Calculated properties

r²SCAN run on NdRu4B4 (space group I41/acd) finished: absolute value of eQV_zz/h at the boron nucleus = 0.379 MHz, max. NQR freq. (B) = 0.206 MHz
r²SCAN run on La2Rh4Ge3Bi (space group P-4m2) finished: absolute value of eQV_zz/h at the bismuth nucleus = 451 MHz, max. NQR freq. (Bi) = 75.2 MHz
r²SCAN run on Ca2LaCu2Al7 (space group R-3m) finished: absolute value of eQV_zz/h at the lanthanum nucleus = 44.9 MHz, max. NQR freq. (La) = 9.62 MHz, EFG tensor eigenvalue V_zz for Cu = -1.01 ×10²¹ V/m², (V_xx − V_yy)/V_zz at the Cu site = 0.00, absolute value of eQV_zz/h at the copper nucleus = 5.38 MHz, max. NQR freq. (Cu) = 2.69 MHz
r²SCAN run on CaCrTeO6 (space group P-31c) finished: absolute value of eQV_zz/h at the chromium nucleus = 29.9 MHz, max. NQR freq. (Cr) = 14.9 MHz, EFG tensor eigenvalue V_zz for Te = 11.5 ×10²¹ V/m², (V_xx − V_yy)/V_zz at the Te site = 0.15, EFG tensor eigenvalue V_zz for O = 9.79 ×10²¹ V/m², (V_xx − V_yy)/V_zz at the O site = 0.78
r²SCAN run on Mg3Hf2NbN6 (space group C2/m) finished: absolute value of eQV_zz/h at the niobium nucleus = 22.5 MHz, max. NQR freq. (Nb) = 3.73 MHz
r²SCAN run on MgZr3Ru2 (space group P4/mmm) finished: absolute value of eQV_zz/h at the ruthenium nucleus = 29.3 MHz, max. NQR freq. (Ru) = 8.80 MHz
r²SCAN run on Ti3Nb3Si2 (space group R32) finished: absolute value of eQV_zz/h at the niobium nucleus = 115 MHz, max. NQR freq. (Nb) = 19.2 MHz, EFG tensor eigenvalue V_zz for Si = 0.14 ×10²¹ V/m², (V_xx − V_yy)/V_zz at the Si site = 0.00
r²SCAN run on Ca2Mg2Zn (space group C2/c) finished: absolute value of eQV_zz/h at the magnesium nucleus = 3.37 MHz, max. NQR freq. (Mg) = 0.929 MHz, EFG tensor eigenvalue V_zz for Zn = -2.42 ×10²¹ V/m², (V_xx − V_yy)/V_zz at the Zn site = 0.01, absolute value of eQV_zz/h at the zinc nucleus = 7.15 MHz, max. NQR freq. (Zn) = 2.15 MHz